| Crystal | System | Method | Remark | E_ads of the molecule (negative = bound) [eV] |
|---|---|---|---|---|
| amorphous SiO2 with 4.1 OH per 100 Å² of surface | AlCl3 adsorbed on a full inhibitor layer of (dimethylamino)trimethylsilane (bound by SiMe3(NMe2) + H* → SiC3H9* + C2H7N; 2.8 per nm²), lateral cell area: 1.45 nm² | ωB97M-V//r2SCAN+rVV10 | not checked against measurements; one patch of a glass that a learned potential made; the slab has a lower form | -0.87 |